rhombohedral bismuth(III) telluride in R3̄m, Sb replacing Te, Wyckoff position 6c, coordinated by 3 Bi and 2 Te at 3.36 Å on average
functional: r²SCAN+rVV10
distance from the Sb atom to its nearest neighbour, Te (charge +1): 2.85 Å
displacement of the Sb atom from the lattice site (charge +1): 0.57 Å

gas-phase dissociative ionization e⁻ + SiH2(NMe2) → SiH2 + NMe2⁺ (rearranged) + 2 e⁻
functional: CCSD(T)//ωB97X-D3(BJ)
remark: not checked against measurements
thermochemical threshold energy at 0 K: 8.71 eV

cubic boron nitride, Be replacing B adjacent to the N vacancy, charge +1, spin 1/2, about C3v symmetry, nucleus: Be with 3 N at 1.60 Å, part of the defect, 2.85 Å from the atom with the most spin
functional: HSE
net p spin on the atom (in its PAW sphere): 0.031 electrons

hydroxylated α-cristobalite SiO₂(101) (single silanols, 4.9 OH/nm²), Br atom (bonded to Ta; Br-Ta 2.48 Å; one of 4 alike) of intact adsorbed TaBr5, coverage = 0.61/nm2
functional: r²SCAN ΔSCF on r²SCAN+rVV10 geometries
remark: not checked against measurements
core-level Br 3d5/2 binding-energy shift (relative to Br bonded to Ta in gaseous TaBr5, a mean over 5 such atoms): -1.29 eV
initial-state part of the Br 3d5/2 shift (relative to Br bonded to Ta in gaseous TaBr5, a mean over 5 such atoms): -0.63 eV
final-state (screening) part of the Br 3d5/2 shift (relative to Br bonded to Ta in gaseous TaBr5, a mean over 5 such atoms): -0.66 eV

HfSiO4 in I41/amd, Ti on Hf's site next to a vacancy of Si, in its lowest form at each charge
functional: DD-r²SCAN
remark: not checked against measurements
relaxation volume (charge -3, Fermi level at the valence band top): 6.2 Å³
relaxation volume (charge -3, Fermi level at the conduction band bottom): -5.5 Å³

fluorinated wurtzite ZnO (101̄0) surface with an F coverage of 11.9 nm⁻², ligand transfer F* + HCl → Cl* + HF, which hands Cl to a top Zn atom (originally bonded to 4 F and 1 O), 1.34 nm² surface cell
functional: RPBE//r²SCAN+rVV10
remark: not checked against measurements; the surface is metastable, as it has a lower form
energy of the most strongly bound state found (relative to the separated reactants): -0.38 eV
reaction energy (from the most strongly bound state found to the separated products): -0.04 eV

HfZrO4 in Pc, La on Hf's site next to Y on Hf's site, polar orthorhombic phase, Hf and Zr in alternate (001) planes, charge -1, spin 1/2, about C1 symmetry, nucleus: O with 2 Hf at 2.05 to 2.14 Å and 1 Zr at 2.16 Å, 4.58 Å from the atom with the most spin
functional: HSE
remark: this charge is never the stable one
isotropic ¹⁷O hyperfine coupling a: -3.79 MHz
axial ¹⁷O hyperfine coupling b (A∥ = a + 2b): -3.98 MHz
quadrupole coupling eQVzz/h of ¹⁷O: 1.61 MHz
field-gradient asymmetry η: 0.49
net spin on the atom (in its Voronoi cell): 0.022 electrons
net s spin on the atom (in its PAW sphere): 0.001 electrons

extra Rh atom in ordinary-density amorphous SiO₂ built by bond switching, defect charge +1, EF at mid-gap, mean over cells (lowest-energy site in each)
functional: r²SCAN+rVV10 on r²SCAN geometries
remark: not checked against measurements; the glass is a bond-switching model
solution energy (against bulk Rh): 3.58 eV
solution energy (against a free Rh atom): -2.21 eV